Simulation summary

Crystal & Space group & Case & Theory & Remark & D$_{SS}$ [MHz] & Magnitude of the transverse zero-field splitting from dipolar spin-spin coupling alone [MHz] \\
\hline
4H-carborundum & - & Mg$_{\mathrm{Si}}$–As$_{\mathrm{Si}}$ center, 4H structure, defect charge +1, electron spin 1, one hexagonal and one quasicubic Si lattice site, nearly Cs-symmetric & r2SCAN on HSE06 geometries & such values missed their lab check; not corrected for spin contamination & 1632 & 205 \\
C & Fd-3m & B on C's site next to Mg on C's site, charge +1, spin 1, about C3v symmetry & DD-PBE0 on HSE06 geometries & such values missed their lab check; not corrected for spin contamination & 2289 & 0.00 \\